First-principles data

bare Si0.5Ge0.5(100) in the p(2×2) buckled-dimer reconstruction, etch step CH3Cl(g) → CH3 (on 1 Ge) + Cl (on 1 Si) (CH3Cl breaking its C-Cl bond), A_cell = 1.22 nm² | r2SCAN+rVV10 (remark: one random arrangement of the alloy) | Cl-C distance at the transition state (a bond that the reaction breaks) 2.12 Å | lower bound on the transition state's imaginary frequency 388 cm-1